DFT results

We ran DFT-r2SCAN on Mn_Al at the (111) intrinsic stacking fault in aluminum (Fm-3m) (remark: not checked against measurements; the reference site may not be converged) and found that its segregation energy (on the site nearest the fault plane, negative if bound) is 0.016 eV and its segregation energy (on the lowest site near the fault, negative if bound) is -0.008 eV.
We ran RPBE on rescaled rev-vdW-DF2 geometries on S in place of one Co atom 0.9 Å below the Co/Si-terminated CoSi(100) surface (S relaxes off the site) (remark: the same calculation in rev-vdW-DF2 missed its lab check on pure metals; metastable, as the impurity lies lower away from the site) and found that its segregation energy (from the like site 4.3 Å deep, negative if this site is favored) is -4.16 eV.
We ran PBEsol on r2SCAN geometries on substitutional W on the Ru sublattice at an anti-phase boundary on (110) in ruthenium aluminide (Pm-3m) (displacement vector 1/2[1-11], after lateral displacement from the ideal structure) (remark: not checked against measurements; the reference site may not be converged) and found that its segregation energy (on the site nearest the fault plane, negative if bound) is -0.387 eV.
We ran HSE06 on r2SCAN geometries on Sb on O's site at the prismatic stacking fault on (11-20) in ZnO (P63mc) (with a shift of 1/2[1-101], charge -1) (remark: not checked against measurements) and found that its segregation energy (on the site nearest the fault plane, negative if bound) is -0.879 eV.
When interstitial hydrogen at an intrinsic stacking fault on the (111) plane of copper (Fm-3m) is calculated with RPBE on r2SCAN geometries (remark: not checked against measurements), the segregation energy (on the lowest site in the fault, negative if bound) is -0.038 eV.
We ran r2SCAN (VASP) on Si on B's site at the coherent twin boundary on (111) in BAs (F-43m) (a rotation twin, charge +1) (remark: not checked against measurements; uncertain by about 0.005 eV from the potential step across the fault) and found that its segregation energy (on the site nearest the fault plane, negative if bound, from the side of the polar fault on which the guest's energy is lower) is -0.059 eV.
When substitutional Ti on the Ni sublattice at an anti-phase boundary on (110) in nickel monoaluminide (Pm-3m) (displacement vector 1/2[1-11], after lateral displacement from the ideal structure) is calculated with RPBE on r2SCAN geometries (remark: not checked against measurements; this method finds another magnetic state), the segregation energy (on the site nearest the fault plane, negative if bound) is -0.502 eV.
We ran RPBE on r2SCAN geometries on indium on a ruthenium site at a coherent twin boundary (CTB) on (10-11) in ruthenium (P63/mmc) (remark: not checked against measurements) and found that its segregation energy (on the tighter site in the fault plane, negative if bound) is -0.061 eV and its segregation energy (on the lowest site near the fault, negative if bound) is -0.245 eV.
When Br in place of one Nb atom 0.7 Å below the Si-terminated NbSi2(10-12) surface (Br relaxes off the site) is calculated with BEEF-vdW on rescaled rev-vdW-DF2 geometries (remark: the same calculation in rev-vdW-DF2 missed its lab check on pure metals; a host atom moved far off its site; reference state: a host atom moved far off its site), the segregation energy (from the like site 4.1 Å deep, negative if this site is favored) is -5.29 eV.
We ran DFT-r2SCAN on Ir replacing Zr at the I_2 fault, (0001) plane, in zirconium (P63/mmc) (remark: not checked against measurements; the reference site may not be converged; a lower structure may be missing) and found that its segregation energy (on the site nearest the fault plane, negative if bound) is -0.220 eV and its segregation energy (on the lowest site near the fault, negative if bound) is -0.396 eV.
We ran PBEsol on r2SCAN geometries on phosphorus on a tungsten site at a coherent twin boundary (CTB) on (112) in tungsten (Im-3m) (remark: not checked against measurements) and found that its segregation energy (on the site nearest the fault plane, negative if bound) is -0.108 eV and its segregation energy (on the lowest site near the fault, negative if bound) is -0.572 eV.
When Y on Re's site at the I2 stacking fault on (0001) in Re (P63/mmc) is calculated with PBEsol on r2SCAN geometries (remark: not checked against measurements), the segregation energy (on the site nearest the fault plane, negative if bound) is -0.825 eV.
We ran PBEsol on r2SCAN geometries on substitutional N on the P sublattice at an anti-phase boundary on (110) in indium phosphide (F-43m) (translated along the interface relative to the ideal geometry, total charge 0) (remark: not checked against measurements; the reference site may not be converged) and found that its segregation energy (on the site nearest the fault plane, negative if bound) is 0.068 eV and its segregation energy (on the lowest site near the fault, negative if bound) is -0.159 eV.
We ran r2SCAN+rVV10 on rescaled rev-vdW-DF2 geometries on As in place of one Ni atom 1.7 Å below the Ni/Si-terminated NiSi(111) surface (axes b < a < c) (remark: the same calculation in rev-vdW-DF2 missed its lab check on pure metals; metastable, as the impurity lies over 1 eV lower away from the site; reference state: metastable, as a structure with a displaced host atom lies over 1 eV lower) and found that its segregation energy (from the like site 4.0 Å deep, negative if this site is favored) is -0.77 eV.
When Se_Rh at the (111) intrinsic stacking fault in rhodium (Fm-3m) is calculated with DFT-r2SCAN (remark: not checked against measurements), the segregation energy (on the site nearest the fault plane, negative if bound) is -0.141 eV.
When aluminum on an iridium site at a coherent twin boundary (CTB) on (111) in iridium (Fm-3m) is calculated with DFT-r2SCAN (remark: not checked against measurements; the reference site may not be converged), the segregation energy (on the site nearest the fault plane, negative if bound) is -0.129 eV and the segregation energy (on the lowest site near the fault, negative if bound) is -0.133 eV.
When sodium interstitial at a coherent twin boundary (CTB) lying on (111) in cadmium telluride (F-43m) (twinned by rotation, not reflection, net charge +1) is calculated with DFT-r2SCAN (remark: not checked against measurements), the segregation energy (on the lowest site in the fault, negative if bound, from the side of the polar fault on which the guest's energy is lower) is -0.155 eV.
We ran DFT-r2SCAN on sulfur at a substitutional silicon site at the extrinsic stacking fault on the (111) plane in silicon carbide (F-43m) (charge state 0) (remark: not checked against measurements; a lower structure may be missing) and found that its segregation energy (on the site nearest the fault plane, negative if bound) is 0.096 eV, its segregation energy (on the lowest site near the fault, negative if bound) is 0.079 eV and its change in the fault energy per 1% of sites (estimated for a dilute random solution) is 8.8 mJ/m².
When Pb_Pt at the (111) intrinsic stacking fault in platinum (Fm-3m) is calculated with DFT-r2SCAN (remark: not checked against measurements), the segregation energy (on the site nearest the fault plane, negative if bound) is -0.255 eV.
When indium on a gallium site at a coherent twin boundary (CTB) on (111) in gallium antimonide (F-43m) (twinned by rotation, not reflection, net charge 0) is calculated with DFT-r2SCAN (remark: not checked against measurements), the segregation energy (on the site nearest the fault plane, negative if bound) is -0.022 eV and the change in the fault energy per 1% of sites (estimated for a dilute random solution) is -0.1 mJ/m².
When fluorine interstitial at a coherent twin boundary (CTB) lying on (112) in molybdenum (Im-3m) is calculated with PBEsol on r2SCAN geometries (remark: not checked against measurements; may not be converged with the cell's size), the segregation energy (on the lowest site in the fault, negative if bound) is -1.259 eV.
We ran PBEsol on r2SCAN geometries on vanadium on the tantalum sublattice at the γ_us configuration for (110) slip by 1/2[1-11] in tantalum (Im-3m) (remark: not checked against measurements; this method finds another magnetic state) and found that its segregation energy (on the site nearest the fault plane, negative if bound) is -0.039 eV and its segregation energy (on the lowest site near the fault, negative if bound) is -0.012 eV.
We ran HSE06 on r2SCAN geometries (VASP) on Se_P at the (111) intrinsic stacking fault in gallium phosphide (F-43m) (charge state +1) (remark: not checked against measurements; uncertain by about 0.005 eV from the potential step across the fault) and found that its segregation energy (on the site nearest the fault plane, negative if bound, from the side of the polar fault on which the guest's energy is lower) is -0.019 eV.
We ran DFT-r2SCAN on substitutional Ru on the Ag site at the maximum of the generalized stacking fault energy (GSFE) curve for 1/6[11-2] slip on the (111) plane in silver (Fm-3m) (remark: not checked against measurements) and found that its segregation energy (on the site nearest the fault plane, negative if bound) is 0.075 eV, its segregation energy (on the lowest site near the fault, negative if bound) is 0.000 eV and its change in the fault energy per 1% of sites (estimated for a dilute random solution) is 3.4 mJ/m².